Simulation summary

According to strained cells' levels (r2SCAN, without spin-orbit coupling), La3Au3BiSb3 (R3c, rhombohedral) (temperature: 900, bands: hse06, carriers: holes, doping: 19) has a hole deformation potential of 1.0 eV. At the strained cells' levels (r2SCAN, without spin-orbit coupling) level, Tl3GeTe3 (R-3, rhombohedral) (temperature: 600, bands: hse06, carriers: holes, doping: 19) shows a hole deformation potential of 1.7 eV. According to strained cells' levels (r2SCAN, without spin-orbit coupling), Cu4Pt3O8 (R-3m, rhombohedral) (temperature: 600, bands: hse06, carriers: holes, doping: 19) has a hole deformation potential of 2.5 eV. According to strained cells' levels (r2SCAN, without spin-orbit coupling), Ag3CuSi2Te6 (P1, triclinic) (temperature: 300, bands: hse06, carriers: holes, doping: 19) has a hole deformation potential of 2.2 eV. At the strained cells' levels (r2SCAN, without spin-orbit coupling) level, Ag2SiTe3 (Cmc2_1, orthorhombic) (temperature: 600, bands: hse06, carriers: holes, doping: 19) shows a hole deformation potential of 2.6 eV. According to strained cells' levels (r2SCAN, without spin-orbit coupling), LaPdBi (F-43m) (temperature: 300, bands: hse06, carriers: holes, doping: 19) has a hole deformation potential of 1.2 eV. At the strained cells' levels (r2SCAN, without spin-orbit coupling) level, RbGaSb4 (Pnma, orthorhombic) (temperature: 300, bands: hse06, carriers: holes, doping: 19) shows a hole deformation potential of 2.2 eV. According to strained cells' levels (r2SCAN, without spin-orbit coupling), SrNb2O4 (Pbcm, orthorhombic) has a hole deformation potential of 3.6 eV. According to strained cells' levels (r2SCAN, without spin-orbit coupling), KGaAs4 (Pnma) (temperature: 900, bands: hse06, carriers: holes, doping: 19) has a hole deformation potential of 2.7 eV. According to strained cells' levels (r2SCAN, without spin-orbit coupling), YGeSbTe4 (P2_1/m, monoclinic) has a hole deformation potential of 5.0 eV. At the strained cells' levels (r2SCAN, without spin-orbit coupling) level, ordered In0.875Ga0.125P (F-43m, cubic) shows a hole deformation potential of 1.9 eV. According to strained cells' levels (r2SCAN, without spin-orbit coupling), CaSn2N2 (R-3m) (temperature: 600, bands: hse06, carriers: holes, doping: 19) has a hole deformation potential of 2.7 eV.